DFT results

Within r2SCAN+rVV10, the reaction O-H* + HfCpCl3 → O-Hf(C5H5)Cl2* + HCl (HfCpCl3 = trichloro(cyclopentadienyl)hafnium) at a full inhibitor layer of aniline (bound by aniline + OH* → C6H6N* + H2O; 4.2 per nm²) on amorphous HfO₂ surface with an OH density of 6.7 nm⁻² (slab cell with a surface area of 1.19 nm²) (remark: not checked against measurements; one patch of a glass that a learned potential made) is found to have a ΔE_rxn (separated reactants → separated products) of 2.27 eV. Within r2SCAN+rVV10, the reaction Ru(cymene)(chd) → Ru(chd)* + cymene* (Ru(cymene)(chd) = (1,3-cyclohexadiene)(p-cymene)ruthenium) at a full inhibitor layer of bis(dimethylamino)dimethylsilane (bound by SiMe2(NMe2)2 → SiC4H12N* + C2H6N*; 1.1 per nm²), less one molecule per cell, on clean TiN(100) (slab cell with a surface area of 1.78 nm²) (remark: not checked against measurements) is found to have a reaction energy from the separated reactants to the adsorbed products of -1.74 eV. The reaction [C4H10O3P]* + HfI4 → I* + [C4H10O3P]HfI3* at a full inhibitor layer of butylphosphonic acid (bound by BuPO3H2 → PC4H10O3* + ½ H2; 5.4 per nm²), less one molecule per cell, on pristine Cu(111) (slab cell with a surface area of 1.48 nm²) was studied in optB88-vdW//r2SCAN+rVV10 (remark: not checked against measurements; the reference layer relaxed to a lower form), where its reaction energy from the separated reactants to the adsorbed products equals -0.33 eV. Within HSE06-D3(BJ)//r2SCAN+rVV10, the reaction [C7H5O2]* + MoO2Cl2 → Cl* + [C7H5O2]MoO2Cl at a full inhibitor layer of benzoic acid (bound by PhCOOH + OH* → C7H5O2* + H2O; 3.4 per nm²), less one molecule per cell, on amorphous SiO2 with 4.1 OH per nm² (1.45 nm² cell) (remark: not checked against measurements; one patch of a glass that a learned potential made; the slab has a lower form) is found to have a ΔE_rxn (separated reactants → separated products) of 0.77 eV. Within optB88-vdW//r2SCAN+rVV10, the reaction Ru(acac)3 → C15H20O6Ru* + H* (by C-H scission; Ru(acac)3 = tris(acetylacetonato)ruthenium) at a full inhibitor layer of (dimethylamino)trimethylsilane (bound by SiMe3(NMe2) → SiC5H14N* + ½ H2; 1.9 per nm²) on pristine Ru(0001) (slab cell with a surface area of 1.57 nm²) (remark: not checked against measurements; the inhibitors move aside, over an unknown barrier) is found to have a reaction energy from the separated reactants to the adsorbed products of -0.89 eV.